Calculated properties

According to HSE06 on r2SCAN geometries, a Zn atom (bonded to 4 O; 3.24 Å from the defect) at interstitial H (charge -1; as H on metal; nearest metals In at 1.8 Å, In at 2.1 Å, Zn at 2.2 Å, Zn at 2.4 Å and Zn at 3.2 Å) in a-In–Ga–Zn–O with cation ratio In:Ga:Zn = 1:1:4 (remark: such values missed their lab check; a learned potential made the glass; usually not the lowest form at this charge) has a ⁶⁷Zn quadrupole coupling constant (C_Q) of -18.0 MHz.
According to r2SCAN ΔSCF, C on Si's site next to F on C's site in 4H-SiC [P63mc] (4H polytype, charge -3, on the Si site with 4 C at 1.89 to 1.90 Å, atom: C with 3 Si at 1.76 to 1.77 Å, 2.4 Å from the defect) (remark: such values missed their lab check) has a C 1s core-level shift relative to the same site in the perfect crystal of -3.28 eV, a C 1s BE shift referenced to the mean over C sites in the pristine host of -3.25 eV, a C 1s BE shift due to initial-state effects, relative to the same lattice site in the pristine bulk of -3.08 eV and a final-state contribution to the C 1s core-level shift relative to the same site in the perfect crystal of -0.20 eV.
According to r²SCAN, an O atom (bonded to 3 In and 1 Zn; 3.75 Å from the defect) at interstitial H (charge -1; as a hydroxyl; nearest metals Zn at 2.5 Å, In at 2.6 Å, In at 2.6 Å, Zn at 2.7 Å and In at 2.9 Å) in In-Zn-O in the amorphous phase (In:Zn at. ratio 2:1) (remark: such values missed their lab check; a learned potential made the glass; it may ionize in a larger cell; metals trap two of the electrons, and in HSE06 such forms are almost never as stable as charge +1; includes a lasting rearrangement of the glass) has a ¹⁷O QCC (C_Q) of -1.81 MHz and an asymmetry parameter of the nuclear quadrupole interaction of 0.61.
According to HSE06, the Hf-C pair (Hf_Si–C_O) in α-quartz silica [P3221] (lowest-energy configuration for each charge state) (remark: depends on the cell's size; the supercell may bias an open shell's anisotropy; not checked against measurements) has a change in defect formation energy at -1.5% volumetric strain under hydrostatic deformation, charge state +1, Fermi level at the VBM of 32 meV, a change in defect formation energy at +1.5% volumetric strain under hydrostatic deformation, charge state +1, Fermi level at the VBM of -19 meV, a strain-induced shift in formation energy under -2% in-plane biaxial strain on (001), q = +1, E_F = E_VBM of 192 meV, a strain-induced shift in formation energy under +2% in-plane biaxial strain on (001), q = +1, E_F = E_VBM of -110 meV, a strain-induced shift in formation energy for the lowest-energy defect orientation, uniaxial stress along [100], -1% strain, q = +1, E_F = E_VBM of -51 meV and a strain-induced shift in formation energy for the lowest-energy defect orientation, uniaxial stress along [100], +1% strain, q = +1, E_F = E_VBM of -111 meV.
According to PBE0-D3(BJ) on r2SCAN+rVV10 geometries, the reaction La-O + HCl → La-Cl + H-O of one molecule with one La-O bond in a-LaAlO3 (single reaction site picked for a low TS: breaking bond 2.28 Å, first shell of attacked La 6 O, first shell of leaving O 3 La, angles to the bond at leaving atom 103° and 114°) (remark: a learned potential made the glass; the molecule falls apart with no barrier; the attacked bond doesn't fully break) has a calculated Γ-point band gap of the product supercell of 6.01 eV.
According to r²SCAN, the H-Y pair (H_i–Y_Hf) in zircon-type hafnium silicate (lowest-energy configuration for each charge state) (remark: not checked against measurements) has a lowest principal elastic dipole moment at charge 0 (positive sign: defect expands the lattice) of 11.9 eV, a middle principal value of the elastic dipole tensor P_ij at q = 0 (positive = expands the crystal) of 14.6 eV and an elastic dipole tensor, max. principal value (q = 0, > 0 for expansion) of 16.8 eV.
According to r2SCAN+rVV10, the reaction La-O + NH3 → La-NH2 + H-O of one molecule with one La-O bond in amorphous La2O3 (at one 2.36 Å bond picked as typical, with the attacked La bonded to 6 O, and the leaving O to 4 La at angles of 100°, 120° and 133° to the bond, at the transition state) (remark: a learned potential made the glass; other bonds change too; the attacked bond doesn't fully break; a higher saddle may lie on the way) has a ν_imag (rest of the glass frozen) of 733 cm⁻¹, a La–O distance (attacked atom to leaving atom) of 2.58 Å, an interatomic distance from the attacked La center to the N of the reacting molecule of 2.90 Å, a d(N_molecule–H_transferred) of 1.31 Å and a distance of the transferred hydrogen atom from the leaving oxygen atom of 1.21 Å.
At the HSE06 level, substitutional Ni on the Al site in 2H-aluminum nitride (charge -2, spin 1/2, about Cs symmetry, nucleus: Ni with 4 N at 2.06 to 2.18 Å, part of the defect and with the most spin) (remark: transition-metal guests' couplings missed their lab check; much of the isotropic part may be the PAW potential's error; the orbital term is left out, and may be large) shows a smallest-magnitude principal value of the ⁶¹Ni hyperfine tensor of 81.0 MHz, a principal component of A(⁶¹Ni) with the second-largest absolute value of -104 MHz, a largest-magnitude principal value of the ⁶¹Ni hyperfine tensor of 192 MHz and a core-polarization component of the isotropic ⁶¹Ni HFCC of 90.6 MHz.
According to LDA, zinc-blende Al0.75Sc0.25N co-doped with 8.33% Si on the cation sublattice and 8.33% C on the anion sublattice (zero pressure, one Al32Sc12Si4C4N44 SQS) (remark: not checked against measurements) has a relative energy with respect to the wurtzite phase of 100.0 meV per formula unit.
At the r²SCAN level, Zr substituting for Si at the Lomer dislocation in cubic silicon [Fd-3m] (Burgers vector 1/2⟨110⟩, line along ⟨110⟩, glide plane (001), core structure: 5/7 ring, one defect per 15.4 Å of line) (remark: the crystal between the cell's cores is strongly sheared) shows a shortest interatomic distance from Zr in the bulk crystal (charge state 0) of 2.54 Å, a Löwdin charge of Zr in the bulk, charge state 0 of 0.62 e and a relaxation volume in the bulk, charge state 0 of 6.6 Å³.
According to ωB97M-V//PBE0-D3(BJ), the gas-phase reaction [In(CF3)3]2 → 2 In(CF3)3 has a Gibbs free energy of reaction at 298 K and 1 bar of 24 kJ mol⁻¹, a Gibbs free energy of reaction at 500 K and 1 bar of -19 kJ mol⁻¹ and a Gibbs free energy of reaction at 700 K and 1 bar of -61 kJ mol⁻¹.
At the harmonic transition-state theory on rev-vdW-DF2 level, the elementary step BH2OCH(CH2N(CH3)2)(CH3)* → BH2* + dmap* over Ni(111) (dmap: 1-dimethylamino-2-propoxide) (remark: this method missed its lab check on barriers; a lower, chelated state may have been missed) shows a base-10 logarithm of the forward reaction rate constant in s⁻¹ at 200 °C of 1.3, a base-10 logarithm of the forward reaction rate constant in s⁻¹ at 300 °C of 3.4 and a base-10 logarithm of the forward reaction rate constant in s⁻¹ at 400 °C of 4.8.
According to rev-vdW-DF2, a parallel bilayer of MgCl2 on PtS2 sliding from AbC AbC to AbC BcA stacking (sites lettered from the bottom, anions in capitals, strained to a common lattice) (remark: not checked against measurements) has a unit cell length a of 3.574 Å, an electrostatic potential step change (top − bottom, in vacuum) of -80.9 mV, a magnitude of ΔP_2D/2 on switching (out-of-plane dipole per unit area) of 0.358 pC/m and a peak interlayer shear stress (AbC AbC start) of 294 MPa.
According to harmonic transition-state theory on r2SCAN+rVV10//rev-vdW-DF2, the reaction MoH2Cp2* → MoH2(Cp)* + (Cp)* on Mo(111) (remark: the same calculation in rev-vdW-DF2 missed its lab check on barriers; an adsorbate's ring lies on the surface, and has nearly left its metal; the barrier may be far too high, as the path may not begin at the reactant's lowest pose; it probably has a faster way to split; no saddle, as the path falls straight to the products) has a base-10 logarithm of the forward reaction rate constant in s⁻¹ at 200 °C of -1.1, a base-10 logarithm of the forward reaction rate constant in s⁻¹ at 300 °C of 1.5 and a base-10 logarithm of the forward reaction rate constant in s⁻¹ at 400 °C of 3.3.
According to r2SCAN with half a core hole, an O atom (neighbours Ga at 1.82 Å (which has 4 O), Zn at 1.93 Å (4 O), Ga at 1.93 Å (4 O); 2.91 Å from the defect) at an O vacancy (charge 0; the missing O was bonded to 2 In and 1 Ga; nearest metals Ga at 1.5 Å, In at 1.7 Å, In at 2.2 Å, Ga at 3.3 Å and Ga at 3.5 Å) in amorphous In-Ga-Zn oxide (In:Ga:Zn = 1:1:2) (remark: such values missed their lab check; a learned potential made the glass) has an O K-edge XANES onset shift (same atom, with defect minus without) of -0.62 eV and an O K-edge absorption centroid shift relative to the same atom without the defect of 0.13 eV.
At the HISS + one-dimensional multiphonon theory with HSE06 coupling level, the vacancy-S pair (v_Ga–S_N) in hexagonal gallium nitride (net magnetization 1 μB (q = -1), 0 μB (q = -2)) (remark: from an extrapolated curve; other routes probably dominate; such values missed their lab check badly, and real capture can be far faster) shows a σ_p (direct multiphonon, 300 K, q = -2) of 1.2e-21 cm².
According to r²SCAN, an In atom (neighbours O at 2.01, 2.06, 2.11 and 2.16 Å; nearest metal Zn at 2.92 Å; 2.59 Å from the defect) at an O vacancy (charge +2; the missing O was bonded to 2 In and 1 Ga; nearest metals Ga at 1.8 Å, In at 2.4 Å, In at 2.6 Å, Zn at 3.2 Å and In at 3.5 Å) in a-In–Ga–Zn–O with cation ratio In:Ga:Zn = 5:1:6 (remark: such values missed their lab check, which had only other elements; a learned potential made the glass; the sign means little, as η is near 1) has a ¹¹⁵In NQCC (C_Q) of -347 MHz and an asymmetry parameter of the nuclear quadrupole interaction of 0.93.
According to r²SCAN, a Zn atom (bonded to 4 O at 1.91 to 2.09 Å) in a-In–Ga–Zn–O with cation ratio In:Ga:Zn = 3:1:1 (defect-free, melt-quenched sample 8) (remark: such values missed their lab check; a learned potential made the glass) has a ⁶⁷Zn quadrupole coupling constant (C_Q) of 29.2 MHz and an asymmetry parameter of the nuclear quadrupole interaction of 0.36.
According to CCSD(T) with measured sublimation enthalpies and rev-vdW-DF2's formation energy of the solid, the reaction 5 Ni(CH2CHCH2)Cp(g) + 8 AlCl3(g) + 29/2 H2(g) → Ni5Al3(s) + 5 AlCp(g) + 5 C2H2(g) + 5 CH4(g) + 24 HCl(g) has a ΔH_r at 298 K of 28.79 eV.
At the RPBE on rescaled r2SCAN geometries level, the V_Ni–B complex in orthorhombic dinickel silicide [Pnma] (vacancy-trapped B, energetically preferred among inequivalent Ni sites, 8 Ni nearest neighbours, plus one Si atom transferred from its own site to an Ni site, vacancy creation counted, B source B2H6 with H2 evolved, extracted Ni to the pure element) (remark: not checked against measurements) shows an energy of solution ΔE_sol (ZPE not included) of 2.72 eV and a solution energy including r2SCAN zero-point energy of 2.37 eV.
According to CCSD(T)//ωB97X-D3(BJ), the gas-phase dissociative ionization e⁻ + SiF2(SMe) → SiF2 + SMe⁺ (rearranged) + 2 e⁻ (remark: not checked against measurements) has a thermochemical threshold E_th(0 K) of 9.47 eV.
According to B3LYP-D4/C-PCM, the aqueous cleavage of the Hf-O bond of Hf(OH)3-OZr(OH)3 (a cluster model of doped or mixed HfO2) by acid hydrolysis with H3O⁺ (3 more waters included explicitly, 1 mol dm⁻³ etchant, proceeds by hydrolysis) (remark: this method missed its lab check; a lower path may exist; the metal has fewer neighbors than in many solids, so may react far more easily than its film; the metal may hold too few waters; ωB97M-V's barriers on metals are below measured ones; forms with a further bridge, which can be much lower, were left out) has a Gibbs free energy rise ΔG (25 °C, between the two barrier-defining points of ωB97M-V) of 53.4 kJ mol⁻¹.
At the harmonic transition-state theory on optB88-vdW//rev-vdW-DF2 level, the surface reaction IrF6_ads → IrF5_ads + F_ads on Ir(111) with 5.8 × 10¹⁴ cm⁻² of preadsorbed CO (supercell area of 1.03 nm²) (remark: the same calculation in rev-vdW-DF2 missed its lab check on clean surfaces' barriers; may be too fast, as any rise to the separated fragments isn't counted) shows a base-10 logarithm of the forward reaction rate constant in s⁻¹ at 200 °C of 11.6, a base-10 logarithm of the forward reaction rate constant in s⁻¹ at 300 °C of 11.8, a base-10 logarithm of the forward reaction rate constant in s⁻¹ at 400 °C of 12.0 and a log10 of the unblocked reaction probability per gas-surface encounter at 300 °C (no blocking by the layer) of 0.0.
At the transition-state theory on RPBE//r2SCAN+rVV10 level, the etch step (*Ge)GeCl3 + *Si-Cl → *Ge-*Si + GeCl4(g), where the two that stay were already bonded before the step (GeCl4 leaving, with a neighbour's Cl; once the site has reacted with 2 HCl) on Si0.5Ge0.5(100)-(2×1), with one Cl on each dimer atom (at the Ge that starts bonded to Cl at 2.15, Cl at 2.15, Cl at 2.16 and Ge at 2.49 Å, whose 2.49 Å bond breaks, 1.22 nm² cell) (remark: r2SCAN+rVV10 missed its lab check on barriers; includes the strain of a crowded layer; one random arrangement of the alloy) shows a common logarithm of the barrier-crossing rate coefficient in s⁻¹ at 25 °C of 6.6, a common logarithm of the barrier-crossing rate coefficient in s⁻¹ at 250 °C of 9.9 and a common logarithm of the barrier-crossing rate coefficient in s⁻¹ at 600 °C of 11.6.